Computed values

compound & case & functional & remark & bond length Ti-H [Å] & shortest bond length Ti-Si [Å] & longest bond length Ti-Si [Å] \\
\hline
bare C54-TiSi2(001) & surface Ti atom (bonded to H and 8 Si; level with the adsorbate-free surface's top heavy atom) beside intact adsorbed trisilylamine, coverage 0.64 per nm² & r²SCAN+rVV10 & the thin slab distorts; the surface is metastable, as it has a lower form; at best metastable, as a reacted form is lower; a bond of the surface opens & 2.05 & 2.56 & 2.79 \\